Computed values

A neutral vacancy on the molybdenum sublattice (site 1 of 2) in W2Mo2S7Se (space group P3m1, No. 156) (36-atom simulation cell, with respect to the elemental phases) was studied in r2SCAN+D3(BJ), where its E_f equals 7.1 eV.